Calculated properties

| formula | symmetry | case | functional | E_mix [meV atom⁻¹] | symmetric Margules parameter W [eV per shared site] | ρ [g/cc] | relative volume of mixing ΔV_mix/V_Vegard [%] |
|---|---|---|---|---|---|---|---|
| NiSi1−xGex (x = 0.25) | Pnma, No. 62 | configurationally random alloy | DFT-r2SCAN | 8.8 | 0.093 | 6.63 | 0.2 |